{"compound": "MgNi3P2", "space_group": "C2/m", "method": "DFT-r2SCAN", "formation energy from the elements [eV atom⁻¹]": -0.61}
{"compound": "In2TeSe", "space_group": "R3m", "method": "DFT-r2SCAN", "formation energy from the elements [eV atom⁻¹]": -0.56}
{"compound": "Ba3Au2Sn3", "space_group": "Cmcm", "method": "DFT-PBEsol", "formation energy from the elements [eV atom⁻¹]": -0.70}
{"compound": "LiVO3", "space_group": "R3c", "method": "DFT-r2SCAN", "formation energy from the elements [eV atom⁻¹]": -2.50}
{"compound": "Ta3Nb2Ru", "space_group": "Imma", "method": "DFT-r2SCAN", "formation energy from the elements [eV atom⁻¹]": -0.21}
{"compound": "PbNd2Si2Se8", "space_group": "Cc", "method": "r2SCAN+rVV10", "formation energy from the elements [eV atom⁻¹]": -1.22}
{"compound": "Co2In3", "space_group": "C2/m", "method": "DFT-r2SCAN", "formation energy from the elements [eV atom⁻¹]": 0.08}
{"compound": "ScInTe3", "space_group": "Cmc21", "method": "HSEsol", "formation energy from the elements [eV atom⁻¹]": -0.92}